Simulation summary

BaMgOSe (Pm)
functional: r²SCAN
hole mass (harmonic mean over directions): 0.831 m_e

Pb8S6SeTe (R-3m), -0.5% uniaxial strain along [0001]
functional: WC
remark: doubtful
hole mass (harmonic mean over directions): 0.117 m_e

Si₃GeO₈ (Pmmm, #47), +0.5% axial strain in the [100] direction
functional: GGA-PBEsol
hole mass (harmonic mean over directions): 1.240 m_e
energy relative to the unstrained cell: 0.319 meV/atom
uniaxial stress, positive in tension: 2.698 GPa

alpha-cristobalite SiO₂ (P4₁2₁2, #92)
functional: PBE+D3(BJ)-ATM
hole mass (harmonic mean over directions): 2.045 m_e

Li₈GeO₆ (R3̄, #148), (0001) biaxial strain, ε = +0.8%
functional: GGA-PBEsol
remark: doubtful
hole mass (harmonic mean over directions): 1.374 m_e

K₄ZnP₂ (C222₁, #20), (001) biaxial strain, ε = +1.5%
functional: LDA
remark: doubtful
hole mass (harmonic mean over directions): 1.305 m_e

cubic double perovskite Sr₂GaSbO₆, (110) biaxial strain, ε = +2%
functional: PW91
remark: doubtful
hole mass (harmonic mean over directions): 0.996 m_e

LaCuOS (P4/nmm, #129), (110) biaxial strain, ε = +1.5%
functional: PBE+U
hole mass (harmonic mean over directions): 0.778 m_e
energy relative to the unstrained cell: 4.861 meV/atom

Ge2ZrSiO6 (Pmm2), on the lattice of Ge2ZrTiO6
functional: mBJ
hole mass (harmonic mean over directions): 0.831 m_e

Sc₃AlB₂N₆ (Cm, #8)
functional: GGA-PBE
remark: doubtful
hole mass (harmonic mean over directions): 2.525 m_e

InGa₂AlO₆ (Cm, #8), at a pressure of 9 GPa
functional: PW91
remark: doubtful
hole mass (harmonic mean over directions): 2.258 m_e

MgZnSi₂O₆ (Cm, #8), +1% axial strain in the [010] direction
functional: GGA-PBEsol
remark: doubtful
hole mass (harmonic mean over directions): 2.148 m_e